[r²SCAN] low-density amorphous InGaZnO₄ (5.24 g/cm³), Zn atom (bonded to 4 O at 1.93 to 2.01 Å), defect-free, quenched sample 8 (remark: such values missed their lab check; a learned potential made the glass): quadrupole coupling C_Q of ⁶⁷Zn = -20.7 MHz, field-gradient asymmetry η = 0.46